Computed values

r2SCAN meta-GGA run on ScPtSi (Pnma) finished: incompressibility = 161 GPa
GGA-PBE run on sodium hydroxide (Pna21) finished: net spin moment = 0.0 Bohr magnetons per atom
r2SCAN meta-GGA run on Li5Ni2H13 (P3m1) finished: net spin moment = 0.0 Bohr magnetons per atom
GGA-PBE run on LiPtAsS2 (Cmc21) finished: density ρ = 6.06 g/cc, formation energy with respect to competing phases = -3 meV atom⁻¹, cohesive energy = 3.94 eV/atom
vdW-DF3-opt2 run on Bi2GeTe4 (R-3m) finished: formation energy = -0.2 eV/atom [measured: formation enthalpy = -114 kJ/mol]
r2SCAN meta-GGA run on PtAu7In2 (Cmmm), no spin finished: incompressibility = 145 GPa
r2SCAN meta-GGA run on RbTlSn2Po6 (P1) finished: formation energy = -0.3 eV/atom
r2SCAN meta-GGA run on Na2AuTl (P63/mmc) finished: density ρ = 7.54 g/cc, formation energy with respect to competing phases = -6 meV atom⁻¹, cohesive energy = 2.17 eV/atom, electronic density of states at the Fermi level N(EF) = 0.37 per eV per atom